Computed values

compound & case & method & remark & lower limit of the common logarithm of the Ru(0001)-to-SiO$_{2}$ uptake-rate ratio at 150 °C & maximum log10 ratio of uptake rates, Ru(0001) over SiO$_{2}$, at 150 °C (upper bound) \\
\hline
pristine Ru(0001) compared to a-SiO$_{2}$ with a surface OH density of 4.1 per nm² & initial uptake of (2,4-dimethylpentadienyl)(ethylcyclopentadienyl)ruthenium after the inhibitor butanal (100 Pa; a layer with a one-molecule gap in each cell wherever it stays), precursor supplied at 10 Pa & transition-state theory on r2SCAN+rVV10 (no better than guessing on published processes) & this method missed its lab check on sticking probabilities; first steps on ideal surfaces, not a film's selectivity; one patch of a glass that a learned potential made; the limits are for a further step that takes 1 s or no time; the slab has a lower form; this approach missed its lab check on selectivity; uptake on Ru(0001) may be too high; uptake on SiO2 is rough & -1.2 & 6.5 \\